r2SCAN run on wurtzite zinc oxide, substitutional lithium on the zinc site, charge -1, atom: Zn with 4 O at 1.93 to 2.01 Å, 3.2 Å from the defect finished: net Bader charge on Zn in the ground state = 1.27 e, Zn Bader charge variation ΔQ with respect to the perfect lattice = 0.00 e
r2SCAN run on InGaZnO4 (P2/m), Au on Ga's site, Ga and Zn ordered in rows, charge 0, atom: Zn with 5 O at 1.91 to 2.42 Å, 3.7 Å from the defect finished: net Bader charge on Zn in the ground state = 1.32 e, Zn Bader charge variation ΔQ with respect to the perfect lattice = -0.01 e